| Crystal | Theory | Remark | E_ads (vs. isolated atom, negative = bound) [eV] |
|---|---|---|---|
| a single Ti adatom on Cu(110) | RPBE | the same calculation in r2SCAN+rVV10 missed its lab check on metal adatoms; the adatom is metastable, as it's lower once it enters or rearranges the surface | -3.586 |